Calculated properties

[DFT-r2SCAN] Sc3C2 (P-3m1): bulk modulus = 73 GPa
[MACE-MPA-0+D3(BJ) (machine-learned potential)] HfTiNi2Si2 (R3m): bulk modulus = 169 GPa